First-principles data

amorphous indium gallium oxide with an atomic In:Ga ratio of 2:1, O atom (of those within 4 Å) whose 1s level changes most at an O vacancy (charge +2) | LAK on r²SCAN geometries (remark: such values missed their lab check; a learned potential made the glass; some sites aren't minima in HSE06; some sites include a lasting rearrangement of the glass) | size of the quadrupole coupling C_Q of ¹⁷O (mean over 35 sites): 3.94 MHz | size of the quadrupole coupling C_Q of ¹⁷O (lowest of 35 sites): 1.65 MHz | size of the quadrupole coupling C_Q of ¹⁷O (highest of 35 sites): 5.90 MHz | scatter (1σ) of the size of the quadrupole coupling C_Q of ¹⁷O (over 35 sites): 1.25 MHz | size of the quadrupole coupling C_Q of ¹⁷O (mean over the 11 sites where it's bonded to 2 In and 1 Ga): 4.51 MHz | size of the quadrupole coupling C_Q of ¹⁷O (mean over the 7 sites where it's bonded to 2 In and 2 Ga): 2.70 MHz
amorphous indium gallium oxide with an atomic In:Ga ratio of 1:5, O atom (of those within 4 Å) whose 1s level changes most at an O vacancy holding one H (charge -1; with two electrons trapped on metals) | r²SCAN (remark: such values missed their lab check; a learned potential made the glass; some sites may ionize in a larger cell; some sites aren't minima in HSE06; some sites include a lasting rearrangement of the glass; most sites are probably less stable than at charge +1) | size of the quadrupole coupling C_Q of ¹⁷O (mean over 29 sites): 4.85 MHz | size of the quadrupole coupling C_Q of ¹⁷O (lowest of 29 sites): 2.75 MHz | size of the quadrupole coupling C_Q of ¹⁷O (highest of 29 sites): 6.55 MHz | scatter (1σ) of the size of the quadrupole coupling C_Q of ¹⁷O (over 29 sites): 1.05 MHz | size of the quadrupole coupling C_Q of ¹⁷O (mean over the 12 sites where it's bonded to 3 Ga): 5.31 MHz | size of the quadrupole coupling C_Q of ¹⁷O (mean over the 10 sites where it's bonded to 1 In and 2 Ga): 4.97 MHz